Computed values

Formula & Symmetry & System & Functional & Remark & ΔH$_f$ [eV/atom] \\
\hline
O1-NiO2 & P-3m1 & sheet, 1 layer & PBE+D2 & - & -0.59 \\
GaIn$_4$As$_5$ & Imm2, #44 & - & rSCAN & doubtful: it includes the strain energy of another functional's geometry & -0.39 \\
YSc3In2P2N4 & C2/m & - & DFT (LDA) & doubtful: it includes the strain energy of another functional's geometry & -1.08 \\
HfSiC2 & R3m & - & SevenNet-l3i5 (machine-learned potential) & - & -0.03 \\
Mn$_6$MgGe$_6$ & P6/mmm, #191 & - & DFT (PBEsol) & - & -0.22 \\
YAl3N4 & I4/mmm & - & RPBE & doubtful: it includes the strain energy of another functional's geometry & -1.07 \\
BiSb & R3m, #160 & - & PET-MAD-S 1.6 (machine-learned potential) & - & -0.02 \\
Hf2TiC3 & Immm & - & SevenNet-0 (machine-learned potential) & - & -0.93 \\
SnZnCdGeO$_6$ & R3, #146 & - & SevenNet-0 (machine-learned potential) & - & -1.51 \\
AlInPSb & P3m1, #156 & - & DFT (r2SCAN) & doubtful: it includes the strain energy of another functional's geometry & -0.33 \\
FeCrBr$_6$ & R3, #146 & - & DFT (LDA) & not the ground state; doubtful: it includes the strain energy of another functional's geometry & -0.94 \\
GeSi13 & R3m & - & MACE-MPA-0 (machine-learned potential) & - & 0.00 \\